{"compound": "the reaction Ir(acac)(CO)2(g) + 3 HCOOH(g) → Ir(s) + 10 CO(g) + 13/2 H2(g)", "system": "acac: acetylacetonate", "method": "rev-vdW-DF2", "remark": "this method missed its lab check, putting depositions too far uphill", "electronic energy change of the reaction, ΔE [eV]": 11.88, "Gibbs reaction energy at 200 °C, all gases at 1 bar each [eV]": 1.67, "Gibbs reaction energy at 300 °C, all gases at 1 bar each [eV]": -0.06, "Gibbs reaction energy at 400 °C, all gases at 1 bar each [eV]": -1.81}
{"compound": "reaction MoOCl4(g) + 2 SiH(CH3)3(g) → Mo(s) + 2 SiCl2(g) + CO(g) + 5/2 H2(g) + 5 CH3(g)", "method": "RPBE//rev-vdW-DF2", "remark": "this method missed its lab check, putting depositions too far uphill", "electronic energy change of the reaction, ΔE [eV]": 13.13, "Gibbs reaction energy at 200 °C, all gases at 1 bar each [eV]": 6.88, "Gibbs reaction energy at 300 °C, all gases at 1 bar each [eV]": 5.78, "Gibbs reaction energy at 400 °C, all gases at 1 bar each [eV]": 4.69}
{"compound": "reaction Ru(EtCp)(dmpd)(g) + 14 O2(g) → Ru(s) + 14 CO2(g) + 10 H2(g)", "system": "dmpd: 2,4-dimethylpentadienyl", "method": "optB88-vdW//rev-vdW-DF2", "remark": "this method missed its lab check, putting depositions too far uphill", "electronic energy change of the reaction, ΔE [eV]": -54.66, "Gibbs reaction energy at 200 °C, all gases at 1 bar each [eV]": -60.99, "Gibbs reaction energy at 300 °C, all gases at 1 bar each [eV]": -62.01, "Gibbs reaction energy at 400 °C, all gases at 1 bar each [eV]": -63.06}
{"compound": "reaction Rh(C2H4)2Cp(g) + 18 HCOOH(g) → Rh(s) + 27 CO(g) + 31/2 H2(g) + 9 H2O(g)", "method": "optB88-vdW//rev-vdW-DF2", "remark": "this method missed its lab check, putting depositions too far uphill", "electronic energy change of the reaction, ΔE [eV]": 26.39, "Gibbs reaction energy at 200 °C, all gases at 1 bar each [eV]": -0.06, "Gibbs reaction energy at 300 °C, all gases at 1 bar each [eV]": -4.62, "Gibbs reaction energy at 400 °C, all gases at 1 bar each [eV]": -9.18}